* SnSiGeO6 in #1, biaxially strained by +1.6% in the (010) plane: DFT-LDA electron effective mass 0.47 electron masses
* perovskite NaSbO3 in Pnma, started as Pna21: HSE03 computed band gap 2.73 eV; vs experimental value: NaSbO3 (ilmenite, R-3): band gap = 3.6 eV
* zinc tin trioxide (ZnSnO3) in #161, -3.6% biaxial (0001) strain at constant perpendicular cell length: GGA-PBE electron effective mass 0.21 electron masses
* La2FeBiO6 in #148: CHGNet 0.3.0 (machine-learned potential) (remark: not the ground state) lowest optical phonon at the zone centre (negative if imaginary) -32.25 cm⁻¹
* trigonal barium silicide, biaxially strained by -3% in the (0001) plane: revPBE density of states within about 0.2 eV of the Fermi level 0.280 states/eV per atom, mean Fermi velocity 5.615 10⁵ m/s, energy relative to the unstrained cell 18.15 meV/atom, mean in-plane stress, positive in tension -3.958 GPa
* Sn3SeO6 in #2: rev-vdW-DF2 electron effective mass 0.67 electron masses
* MoW2S6, two-dimensional (2D) nanosheet: PET-OMAD-S (machine-learned potential) (remark: without LO-TO splitting) highest zone-center phonon 444 cm⁻¹
* copper difluoride (CuF2), two-dimensional (2D) nanosheet: BLYP largest spin moment on one atom 0.663 μB